Calculated properties

Task: estimate the r²SCAN result for the (110) surface of HfZr3O [Pm-3m] (ending in half a plane of Zr over HfZrO).
Answer: surface energy per unit area 2.07 J m-2

Q: What does r²SCAN give for the (010) surface of Ca3Ge2As4 [P21/c] (ending in Ca2As2 over Ge)?
A: The surface energy per unit area is 0.83 J m-2.

Q: What does r²SCAN give for a (101)-oriented surface of TlTh2 [I4/mcm] (Th-terminated, with Tl beneath)?
A: The surface energy per unit area is 1.11 J m-2.

Task: estimate the r²SCAN result for a (100)-oriented surface of SnHgCu2Se2S2 [C2] (terminated by half a layer of Cu, with SeS beneath).
Answer: surface energy per unit area 0.30 J m-2